Task: estimate the rev-vdW-DF2 result for the reaction Al(C2H5)2* + ZrBr4* → Al(C2H5)2Br* + ZrBr3* on Al-terminated D023-ZrAl3(110) (remark: a reactant or product has no intact minimum).
Answer: length of the breaking Zr-Br bond in the transition state 4.42 Å, TS Al···Br distance (bond formation) 3.14 Å, magnitude of the TS imaginary frequency with the slab atoms held fixed 42 cm⁻¹ and q_ads(TS), net Bader charge -1.77 e